Calculated properties

crystal, symmetry, functional, computed band gap [eV]
Bi2InTe3Cl3, Cm, DFT-HSE06, 2.43
3R-Lu2CCl2, -, HSE06 with spin-orbit coupling, 1.68